First-principles data

* Sn₃Si₄C₃ [Cm]: DFT (r2SCAN) lattice parameter a 20.27 Å, length of lattice vector b 3.291 Å, lattice constant c 5.077 Å, volumetric mass density 5.093 g/cm³, avg. NN distance rNN 2.083 Å, cell angle beta (conventional cell) 103.8 °
* TaNbVSi6 [P2]: AM05 DOS near EF (about ±0.2 eV) 0.432 states/eV per atom
* Sr₄ZnTl [P4/mmm]: DFT (r2SCAN) ΔHf -0.25 eV/atom
* Au₃VTe₄ [P-43m]: LAK ΔHf -0.23 eV/atom
* Sc₂GaAlN₄ [C2/m], at 2 GPa: PBEsol on HSE06 bands + SOC spherically averaged electron mobility μn (300 K) 368.6 cm2/V·s, μp at 300 K (isotropic average) 183.3 cm2/V·s
* Cd2HgSSe2 [P3m1]: MACE-MPA-0 (machine-learned potential) elastic stiffness c44 11.16 GPa, isotropic Poisson ratio (VRH) 0.360, isotropic aggregate VP 3.161 km s⁻¹, isotropic aggregate VS 1.478 km s⁻¹, Debye characteristic temperature from elastic data 160.9 K
* Rb₂AuI [P4/mmm]: WC minimum optical phonon frequency ω_min at the Γ point (imaginary modes negative) 37.40 cm^-1
* RbBiSeTe [R3m]: MACE-MPA-0 (machine-learned potential) elastic stiffness c44 12.16 GPa, isotropic Poisson ratio (VRH) 0.257, isotropic aggregate VP 2.633 km s⁻¹, isotropic aggregate VS 1.506 km s⁻¹, Debye characteristic temperature from elastic data 149.9 K
* InB₃N₃As [P3m1]: PET-OMAD-S (machine-learned potential) minimum optical phonon frequency ω_min at the Γ point (imaginary modes negative) 10.43 cm^-1
* LaPdSn2Si [I4mm]: hybrid DFT (HSE06) (remark: without LO-TO splitting) maximum zone-center phonon frequency (no LO-TO splitting) 347 cm^-1
* ordered In₀.₇₅Al₀.₂₅As [Pmm2]: SCAN+rVV10 volume 26.5 Å³/atom
* K₂SrMgP₂ [P-4m2]: DFT (r2SCAN) volume 30.1 Å³/atom
* TiNbCN [R-3m]: N12 DOS near EF (about ±0.2 eV) 0.366 states/eV per atom
* CdCN₂ [R-3m], +1.5% uniaxial strain along [11-20]: hybrid DFT (HSE06) computed band gap 3.61 eV
* Cu₃AlNi₂O₆ [C2/m]: SCAN+rVV10 (remark: doubtful: it includes the strain energy of another functional's geometry) ΔHf -1.52 eV/atom
* Mg₅In [R32]: MS0 computed band gap 0.00 eV
* MgTl₂SiSe₄ [I-42m]: DD-RSH-CAM+SOC computed minimum direct band gap 1.242 eV
* LaCu₄Zn₂ [I4/mmm]: r2SCAN+rVV10 volume 15.1 Å³/atom
* In₂PbBr₂I₂ [C2/m], +2.4% biaxial strain in the (100) plane, other dimensions held: hybrid DFT (HSE06) computed minimum direct band gap 2.365 eV
* Al₂B₆N₅P₃ [P3m1]: DFT (r2SCAN) hole effective mass (harmonic mean over directions) 0.361 m_0
* CaInGe [P3m1]: revTPSS DOS near EF (about ±0.2 eV) 0.366 states/eV per atom, average electron speed at the Fermi level 6.283 10⁵ m/s
* InAl3As3Bi [P3m1]: B3LYP computed minimum direct band gap 0.785 eV
* SrAuPtSi₂ [I-4m2]: hybrid DFT (HSE06) volume 19.1 Å³/atom
* Sc₂Se₂Te [Immm]: r2SCAN+SOC volume 27.0 Å³/atom